DFT results

Crystal  Case  Method  Remark  Relative energy with respect to AbBcA BaAcB stacking [meV per unit cell]  Vertical distance between the nearest atomic planes of adjacent layers [Å]  ΔV (top vacuum − bottom vacuum) [mV]
bilayer of α-In2Se3-type Al2Se3 (fourfold side down) in AbBcA AcCbA stacking  atomic planes listed from the bottom, A/B/C for anions and a/b/c for cations  r2SCAN+rVV10  not checked against measurements; rough, as the gap is nearly or fully closed  67.37  3.970  -3819.8